{"formula": "a regular As-As bond with added O near the interface of Al2O3 on As-terminated In0.5Ga0.5As(001)", "case": "1.2 Å into the In0.5Ga0.5As from interface 1, the upper As-terminated (001) face of In0.5Ga0.5As against Al2O3", "xc": "HSE06", "remark": "one site in one model; includes a wider rearrangement of the stack; this method missed its lab check", "ε(+1/0) − E_VBM, In0.5Ga0.5As [eV]": 0.00}